Computed values

Calculations on the point defect V_La in amorphous La18.18Si18.18O63.64 (average over sites) with HSE06 (remark: this method failed its lab check; a learned potential made the glass) yield a (2−/1−) CTL above the VBM of 2.58 eV, a (2−/1−) CTL below the CBM of 3.26 eV, a (3−/2−) CTL above the VBM of 1.62 eV, a (3−/2−) CTL below the CBM of 4.21 eV, a (3−/1−) CTL above the VBM of 2.10 eV and a (3−/1−) CTL below the CBM of 3.73 eV.
Calculations on amorphous 77.9SnO2·19.5MgO·2.6Ga2O3 with r2SCAN+rVV10 (remark: a learned potential made the glass) yield a cv (harmonic, 500 K) of 0.488 J g⁻¹ K⁻¹ and a cv (harmonic, 600 K) of 0.505 J g⁻¹ K⁻¹.